Calculated properties

LAK on r2SCAN+rVV10 geometries run on 2H-WS2 (P63/mmc) with Cl on 1% of the S sites (3.7×10²⁰ cm⁻³), bulk layered crystal, periodic array of neutral dopants, at the undoped r2SCAN+rVV10 lattice, site symmetry m, no spin-orbit coupling (remark: not checked against measurements; another form is close in energy, and other methods may prefer it) finished: Cl share of the CB edge = 1.3 %, energy of the minority-spin conduction band edge relative to the majority-spin edge = 0.001 eV